Simulation summary

Task: estimate the hybrid DFT (HSE06) result for a Ge dangling bond (backed by three Ge) with added OH near the interface of Al2O3 on Ge(001) (0.5 Å into the Ge from interface 2, the lower (001) face of Ge against Al2O3) (remark: one site in one model).
Answer: M_tot (spin) for charge state 0 0.00 μ_B

Task: estimate the hybrid DFT (HSE06) result for a substitutional silicon defect (Si_C) near the SiO2-on-SiC interface (4H polytype, (11-20) plane) (2.0 Å into the 4H-SiC from interface 2, at a site bonded to 4 Si) (remark: one site in one model; its depth differs with its charge).
Answer: M_tot (spin) for charge state +2 0.00 μ_B, nearest-neighbor distance of the Si atom, to O, charge state +2 1.602 Å and IAO-based partial atomic charge on Si at total charge +2 1.37 e

Task: estimate the hybrid DFT (HSE06) result for 2H-MoSe2 (monolayer, free-standing), defect: OH_Se (remark: such sites, shapes and spins missed their lab check).
Answer: total magnetic moment (spin only) in charge state +1 0.0 μ_B and total magnetic moment (spin only) in charge state 0 1 μ_B

Task: estimate the hybrid DFT (HSE06) result for Ta on Zr's site in free-standing monolayer 1T-ZrS2 (remark: such sites, shapes and spins missed their lab check).
Answer: total magnetic moment (spin only) in charge state -1 2 μ_B, shortest Ta–S interatomic distance at charge -1 2.50 Å, net Bader charge of Ta in the -1 charge state 2.00 e, total magnetic moment (spin only) in charge state -2 3 μ_B, shortest Ta–S interatomic distance at charge -2 2.53 Å and net Bader charge of Ta in the -2 charge state 1.92 e

Task: estimate the hybrid DFT (HSE06) result for isolated indium adatom on an unsupported 2H-WSe2 monolayer (remark: the spin is unsure; such sites, shapes and spins missed their lab check).
Answer: total magnetic moment (spin only) in charge state -1 0.0 μ_B

Q: What does DFT (r2SCAN) give for an extra Cu atom in amorphous SiOₓ with x = 1.5 (charge +1, mean over cells) (remark: the glass is a bond-switching model)?
A: The net spin moment at the migration saddle point is 0 μ_B, the d_min(Cu–X), X = any atom, migration saddle point is 1.99 Å and the glass strain energy at the top of the migration barrier is 0.20 eV.

Q: What does hybrid DFT (HSE06) give for oxygen-vacancy–nitrogen complex near the amorphous SiO2/amorphous InGaZnO4 interface (model no. 2) (0.5 Å into the amorphous InGaZnO4 from interface 1) (remark: one site in one model)?
A: The M_tot (spin) for charge state +1 is 0.00 μ_B, the nearest-neighbor distance of the N atom, to O, charge state +1 is 1.638 Å and the IAO-based partial atomic charge on N at total charge +1 is -0.91 e.

Q: What does hybrid DFT (HSE06) give for oxygen vacancy (V_O) close to the interface between amorphous Al2O3 and amorphous InGaZn4O7 (5.2 Å into the amorphous Al2O3 from interface 1, at a site bonded to 3 Al) (remark: one site in one model)?
A: The M_tot (spin) for charge state +2 is 0.00 μ_B and the closest Al–Al distance across the vacancy at charge +2 is 3.04 Å.

Q: What does hybrid DFT (HSE06) give for a Si monovacancy in the vicinity of the Si0.75Ge0.25(001)/SiO2 interface with Si0.75Ge0.25 biaxially strained to the Si lattice parameter (0.6 Å into the Si0.75Ge0.25 from interface 2, at a site bonded to 2 O + 2 Si) (remark: one site in one model)?
A: The M_tot (spin) for charge state +1 is 1 μ_B, the shortest distance between neighbouring atoms across the vacancy, O-Si, charge state +1 is 1.63 Å and the largest Hirshfeld-projected spin on any one atom, an Si atom, charge state +1 is 0.53 μ_B.

Task: estimate the hybrid DFT (HSE06) result for a vacant N site near the interface of Si3N4 on both polar faces of Al0.25Ga0.75N (3.7 Å into the amorphous Si3N4 from interface 2, the N face, (000-1), of Al0.25Ga0.75N against Si3N4, at a site bonded to 3 Si) (remark: one site in one model).
Answer: M_tot (spin) for charge state +2 1 μ_B, closest Si–Si distance across the vacancy at charge +2 2.95 Å and largest Hirshfeld-projected spin on any one atom, an Si atom, charge state +2 0.30 μ_B

Q: What does DFT (r2SCAN) give for an interstitial Cu atom in a-SiOₓ (x = 1.75) (charge +1, mean over cells' lowest sites) (remark: the glass is a bond-switching model)?
A: The net magnetic moment (spin) is 0 μ_B.

Task: estimate the hybrid DFT (HSE06) result for substitutional Sn on the Se site in freestanding 1T-PtSe2 monolayer (remark: such sites, shapes and spins missed their lab check).
Answer: total magnetic moment (spin only) in charge state +2 0.0 μ_B, shortest Sn–Pt interatomic distance at charge +2 2.88 Å, net Bader charge of Sn in the +2 charge state 0.89 e, total magnetic moment (spin only) in charge state +1 1 μ_B, shortest Sn–Pt interatomic distance at charge +1 2.76 Å and net Bader charge of Sn in the +1 charge state 0.84 e

Task: estimate the hybrid DFT (HSE06) result for a Si dangling bond (backed by two N and one O) with P in place of the Si near the interface of SiO2 on Si3N4 (0.7 Å into the amorphous Si3N4 from interface 2) (remark: one site in one model).
Answer: M_tot (spin) for charge state -2 0.00 μ_B, nearest-neighbor distance of the P atom, to N, charge state -2 1.679 Å and IAO-based partial atomic charge on P at total charge -2 0.47 e

Task: estimate the hybrid DFT (HSE06) result for a near-interface O vacancy with 2 N substituted for 2 O beside it, for amorphous HfO2 on amorphous In2O3 (1.3 Å into the amorphous In2O3 from interface 1) (remark: one site in one model).
Answer: M_tot (spin) for charge state 0 0.00 μ_B

Q: What does hybrid DFT (HSE06) give for V_In + H near the interface of a-HfO2 on a-In3GaZn2O8 (3.2 Å into the amorphous In3GaZn2O8 from interface 1) (remark: one site in one model)?
A: The M_tot (spin) for charge state +1 is 1 μ_B, the nearest-neighbor distance of the H atom, to O, charge state +1 is 0.978 Å, the IAO-based partial atomic charge on H at total charge +1 is 0.38 e and the largest Hirshfeld-projected spin on any one atom, an O atom, charge state +1 is 0.54 μ_B.

Q: What does hybrid DFT (HSE06) give for In adsorbed on free-standing monolayer 1T-SnS2 (remark: such sites, shapes and spins missed their lab check)?
A: The total magnetic moment (spin only) in charge state +2 is 1 μ_B, the shortest In–S interatomic distance at charge +2 is 2.60 Å, the In atom height h relative to the outer atomic plane of the sheet at charge +2 is 1.64 Å, the net Bader charge of In in the +2 charge state is 1.08 e, the total magnetic moment (spin only) in charge state +1 is 0.0 μ_B and the shortest In–S interatomic distance at charge +1 is 3.03 Å.